DFT results

With PBEsol on HSE06 geometries, we obtain for the Sb_Si–Au_Si pair in Si (silicon) (charge 0, spin 1, about C3v symmetry, nucleus: Au with 3 Si at 2.39 to 2.40 Å and 1 Sb at 2.62 Å, part of the defect and with the most spin) (remark: transition-metal guests' couplings missed their lab check; the ground state is unsure; the orbital term is left out, and may be large) an isotropic HFCC of gold-197 of -17.8 MHz and a ¹⁹⁷Au hyperfine anisotropy parameter (A_∥ − a_iso)/2 of -8.79 MHz.